Crystal  Symmetry  Case  Functional  Surface energy [J/m2]
tetragonal CaGd$_5$Y$_2$N$_8$  No. 139  (110) face  r2SCAN  1.00
hexagonal ordered Cd$_{0.25}$Zn$_{0.75}$O  No. 186  (21$\bar{3}$0) face  r2SCAN  1.04
wurtzite BP  P63mc  (10-10) surface  r²SCAN+rVV10  1.80
cubic LiIrIn$_2$  No. 225  (331) face  r²SCAN+rVV10  1.20
rhombohedral sodium bismuth sulfide  No. 166  (21$\bar{3}$4) face  r2SCAN  0.38
triclinic Sr$_8$CrSn$_7$O$_{24}$  No. 2  (010) face  r2SCAN  1.29
NiAs-type magnesium sulphide  No. 194  (10$\bar{1}$1) face  r2SCAN  0.83
monoclinic La$_5$YTi$_6$Sb$_6$O$_{36}$  No. 5  (211) face  r2SCAN  1.20
rhombohedral SbSi$_2$As$_9$Te$_3$Se$_3$  No. 146  (0001) face  r2SCAN  0.03
tetragonal ordered PbW$_{0.5}$Mo$_{0.5}$O$_4$  No. 82  (112) face  r²SCAN+rVV10  0.52
triclinic Ag$_{15}$CuCd$_8$Ge$_8$Se$_{32}$  No. 1  (101) face  r2SCAN  0.34
GaZr2AsS2  P-4m2  (001) surface  r2SCAN  0.49
trigonal Th$_2$C  No. 164  (01$\bar{1}$3) face  r2SCAN  1.03
tetragonal TiMo$_2$Au  No. 131  (111) face  r2SCAN  2.41
MnPd3  P63/mmc  (0001) surface  r2SCAN  1.49
triclinic CsBiO(SO$_4$)  No. 2  (10$\bar{1}$) face  r2SCAN  0.18